* HfY4N5 (I4/m, tetragonal): r2SCAN mass density 7.23 g cm⁻³, ΔE vs. competing phases 13 meV per atom, E_coh per atom 6.66 eV/atom, electronic DOS g(E_F) 0.14 per eV per atom
* PbSrO2 (P21/m, monoclinic): DD-r²SCANH with spin-orbit coupling DD-r²SCANH E_g(min. direct) − E_g(fundamental) 0.17 eV
* CaY2Te3 (P-3m1): r²SCAN+rVV10 net magnetization 0.00 μ_B/atom
* Mg2CaF6 (P-31m, trigonal): r2SCAN mean atomic volume 12.5 Å^3/atom
* Bi3Gd (P63/mmc, hexagonal): r²SCAN+rVV10 elongation of the Wulff polyhedron 1.14, ECS flatness 1, Wulff area ratio A_{hkl}/A_total for the dominant form 43 %, area-averaged γ of the equilibrium crystal shape (ECS) 0.557 J m-2, energy of formation for a particle 5 nanometres in size -0.279 eV/atom, Wadell sphericity of the Wulff polyhedron 0.94
* Zn3Te2Se (Cc): HSE06 computed direct gap E_g^dir 2.22 eV
* CaIn3 (Pm-3m): r²SCAN+rVV10 formation enthalpy -0.42 eV/atom
* Zr6FeY17O36 (P1, triclinic): r2SCAN mean atomic volume 14.3 Å^3/atom
* scandium tantalate (I41md, tetragonal): G₀W₀@r²SCAN (with r²SCAN's spin-orbit coupling added) minimum vertical band gap from one-shot GW with spin-orbit coupling 5.42 eV, computed offset of the smallest direct gap above the band gap in G0W0 with SOC 0.26 eV
* Al2Zn2S5 (P21, monoclinic): HSE06 computed E_gap 4.23 eV
* TiP2S6 (Fdd2): r2SCAN formation enthalpy -0.70 eV/atom
* LiGaGe-type lithium zinc antimonide: HSE06 computed E_gap 0.94 eV
* Ag12Al11AsSe12S12 (P1): r²SCANh computed E_gap 2.34 eV
* MgCl2·2H2O (C2/m, monoclinic): r²SCAN+rVV10 net magnetization 0.00 μ_B/atom
* Cd5Te4Se (I-4, tetragonal): r²SCAN+rVV10 formation enthalpy -0.55 eV/atom
* CoFeB (Fmmm, orthorhombic), (101) face: r2SCAN work function 4.40 eV
* copper germanium sulfide (Imm2, orthorhombic): r2SCAN lowest energy change on exchanging the positions of two dissimilar atoms 1.58 eV
* GaCo2Nd2 (Immm, orthorhombic): r2SCAN bulk elastic modulus 74 GPa
* GaIrTh (P-62m, hexagonal): r2SCAN formation enthalpy -0.98 eV/atom
* NiFeSiO4 (Pnma): r²SCAN+U mass density 4.61 g cm⁻³, ΔE vs. competing phases -3 meV per atom
* V5GeSi2 (Fmmm, orthorhombic), (100) face: r2SCAN r2SCAN energy change on adsorption of H2 without dissociation -0.33 eV
* Al4Fe3Mn2 (P1, triclinic): r2SCAN shear elastic modulus 58 GPa, elastic modulus 150 GPa
* SnNbNi2 (Fm-3m, cubic): LDA shear elastic modulus 43 GPa, elastic modulus 122 GPa
* Rb2Bi4Se7 (P21/m): r²SCAN+rVV10 shear elastic modulus 18 GPa, elastic modulus 46 GPa
* SnMg2SiN4 (I-42m, tetragonal): HSE06 computed direct gap E_g^dir 3.24 eV, mass density 4.35 g cm⁻³, ΔE vs. competing phases 77 meV per atom
* Ni4HfP2 (P42/mnm, tetragonal): r2SCAN formation enthalpy -0.80 eV/atom
* Sn3Zn4K3Rb3Se13 (R3m, rhombohedral): the study of doping limits (r²SCAN+rVV10, against HSE06's band edges) n-type dopability limit below the conduction-band minimum (CBM) 0.55 eV, Fermi-level limit for hole doping, measured upward from the top of the valence band 0.29 eV, minimum of the electron and hole doping limits 0.29 eV
* Pd3W (I4/mmm, tetragonal): r2SCAN mass density 14.14 g cm⁻³, ΔE vs. competing phases 96 meV per atom, E_coh per atom 5.06 eV/atom, electronic DOS g(E_F) 0.64 per eV per atom
* Hf4PdCu (P4/mmm), (103) surface: r2SCAN work function 4.04 eV
* Y3MgO (Pm-3m), (110) surface: r²SCAN+rVV10 work function 3.26 eV
* distorted antiperovskite Ca3AsN: r²SCANh formation enthalpy -1.30 eV/atom
* ScBiSe3 (P21/m, monoclinic): r2SCAN mean atomic volume 30.2 Å^3/atom